mBEEF predicts that GaInO<sub>6</sub>W (P-42<sub>1</sub>m, tetragonal) (remark: doubtful: it includes the strain energy of another functional's geometry) has a formation energy of -2.03 eV atom⁻¹.

HSE06 hybrid DFT gives Al<sub>6</sub>CoNiPt<sub>2</sub> (Pm, monoclinic) (remark: doubtful: it includes the strain energy of another functional's geometry) a formation energy of -0.81 eV atom⁻¹.

r2SCAN meta-GGA predicts that Cr<sub>2</sub>Nb<sub>2</sub>V<sub>3</sub> (C2/m, monoclinic) has a formation energy of 0.13 eV atom⁻¹.

r2SCAN-L gives CGeSi<sub>2</sub> (C2/m, monoclinic) (remark: doubtful: it includes the strain energy of another functional's geometry) a formation energy of 0.39 eV atom⁻¹.

WC gives Al<sub>2</sub>Cu<sub>2</sub>PtRu<sub>3</sub> (Fmmm, orthorhombic) (remark: doubtful: it includes the strain energy of another functional's geometry) a formation energy of -0.23 eV atom⁻¹.

PET-OMat-S (machine-learned potential) gives S<sub>2</sub>SeSn<sub>2</sub>Te<sub>3</sub>Ti (P1, triclinic) (remark: doubtful: it includes the strain energy of another functional's geometry) a formation energy of -0.43 eV atom⁻¹.

HSE06 hybrid DFT predicts that BaRhIrSn2 (P4/nmm) (remark: doubtful: it includes the strain energy of another functional's geometry) has a formation energy of -0.62 eV atom⁻¹.

HSE06 hybrid DFT gives Hf<sub>2</sub>N<sub>4</sub>NbTi (I-4m2, tetragonal) (remark: doubtful: it includes the strain energy of another functional's geometry) a formation energy of -1.58 eV atom⁻¹.

DFT (PBEsol) gives GaHfSiZr<sub>3</sub> (C2, monoclinic) a formation energy of -0.66 eV atom⁻¹.

PET-OMat-S (machine-learned potential) predicts that Cu<sub>4</sub>In<sub>5</sub>PbTi<sub>6</sub> (Amm2, orthorhombic) has a formation energy of -0.09 eV atom⁻¹.

r2SCAN meta-GGA gives FeCo4NiPd2 (Cm) a formation energy of 0.04 eV atom⁻¹.

HSE06 hybrid DFT predicts that Ti6Al2PN (C2/m) has a formation energy of -0.85 eV atom⁻¹.

r2SCAN meta-GGA predicts that HgO<sub>14</sub>V<sub>4</sub>Zn<sub>3</sub> (C2, monoclinic) has a formation energy of -2.12 eV atom⁻¹.

r2SCAN+D3(BJ) predicts that PtSe<sub>4</sub>Zr (C2/m, monoclinic) has a formation energy of -0.97 eV atom⁻¹.

r2SCAN meta-GGA predicts that Ta5Re6Si (Cmmm) has a formation energy of -0.42 eV atom⁻¹.

DFT (PBEsol) predicts that La2Al2Pb3Ge (P3m1) has a formation energy of -0.25 eV atom⁻¹.